First-principles data

According to r²SCAN+rVV10, a (001)-oriented surface of C₄S₆ in P2₁/c, No. 14 has a surface energy γ of 0.18 J m-2.